Rh3LaAs2 [C2/m]; DFT (r2SCAN); free-carrier plasma frequency 2.04 eV; square root of the mean-square Fermi velocity 2.91 ×10⁵ m/s; ρλ 38.2 ×10⁻¹⁶ Ω m²; minimum plasma frequency 1.25 eV; ω_p,max 2.43 eV; ρλ product along the best axis 29.2 ×10⁻¹⁶ Ω m²
CoFe2Cr [P4/mmm]; DFT (r2SCAN); occupation n_3d per Cr atom 5.0; Cr 3d-band center vs. E_F (occupied states) -2.77 eV; occupation n_3d per Fe atom 6.7; Fe 3d-band center vs. E_F (occupied states) -2.90 eV; occupation n_3d per Co atom 7.9; Co 3d-band center vs. E_F (occupied states) -2.27 eV
Pt6Sr2GeP [Pmmn]; DFT (r2SCAN); unsigned quadrupole coupling constant (QCC) of Ge 25.2 MHz; highest zero-field quadrupole resonance frequency of the Ge nuclei 4.19 MHz; P-site V_zz -1.38 ×10²¹ V/m²; asymmetry parameter of the electric field gradient at P 0.07
C17H15NO2S [P-1]; r2SCAN+rVV10 shifted to the HSE06 gap; photon energy at which the direct absorption coefficient reaches 1 μm⁻¹ 3.78 eV; computed absorption onset energy minus bandgap 0.08 eV; photon energy at which the direct absorption coefficient reaches 10 μm⁻¹ 4.55 eV; optical absorption coefficient for vertical transitions at a wavelength of 589 nm 0.00 per μm; ideal solar cell efficiency for a 0.5 μm thick absorber with direct absorption only 0.3 %
Al8Mo3 [C2/m]; DFT (r2SCAN); Im ε_inter at ħω = 0.5 eV 3.2; Im ε_inter at ħω = 0.75 eV 6.3; Im ε_inter at ħω = 1 eV 8.8; Im ε_inter at ħω = 1.25 eV 11; Im ε_inter at ħω = 1.5 eV 12; Im ε_inter at ħω = 2 eV 17
SnGa5Ca2 [Cmcm]; DFT (r2SCAN); mean imaginary part of the interband dielectric function from 800 to 2500 nm 37
In4PdLa5 [P4/mmm]; DFT (r2SCAN); volume-specific absorption cross-section σ_abs/V of a small sphere in H₂O (400–700 nm) 19 μm²/μm³; volume-specific absorption cross-section σ_abs/V of a small sphere in H₂O (700–1350 nm) 5.6 μm²/μm³
Rh2CoHf [P4/mmm]; DFT (r2SCAN); Im ε_inter at ħω = 3 eV 27; Im ε_inter at ħω = 5 eV 12